Ge dangling bond back-bonded to three Ge atoms near the GeO<sub>2</sub>/Ge(111) interface, located in Ge, interface 2 at a distance of 0.8 Å / TASK (remark: one site in one model; the same calculation in HSE06 failed its lab check on Si and SiC) / transition level above valence band of Ge (0/-1): 0.04 eV